Simulation summary

We ran r²SCAN+rVV10 on the band of the rock of CH3 bonded to Si (mixed with the antisymmetric Si-C stretch of CH3 bonded to Si; motion of the slab's own bonds; the 3rd highest in wavenumber of 3 such; 2 modes per cell) at the reacting site before the step O-SiMe3* + SiH(NMe2)3 → O-SiH(NMe2)2* + SiMe3(NMe2) (earlier: SiMe3(NMe2) binds at O-H and loses NMe2 as HNMe2) on hydroxylated α-cristobalite SiO2(101) (single silanols, 4.9 OH/nm²) (cell area 1.6 nm²) (remark: such values missed their lab check in r2SCAN+rVV10; less sure, as it couples to atoms that were held) and found that its lowest harmonic frequency in the band is 665 1/cm and its ν̃_harm of the band's highest-wavenumber component is 694 1/cm.